Simulation summary

Within r²SCAN+rVV10, the reaction Si-H* + Al(acac)3 → Si-Al(acac)2* + Hacac (ligand exchange on a hydrogen-ended surface) on Si(100)-(2×1):H (one H per dimer atom) (A_cell = 1.18 nm²) (remark: crowded by its periodic images) is found to have a surface-normal dipole of the simulation cell at the TS minus that of the surface before reaction (positive outwards) of 1.06 e Å, a transition-state Hirshfeld charge of the reacting silicon atom of -0.08 e, a transition-state Hirshfeld charge of the reacting hydrogen atom of 0.09 e and a transition-state Hirshfeld charge of the reacting aluminum atom of 0.46 e.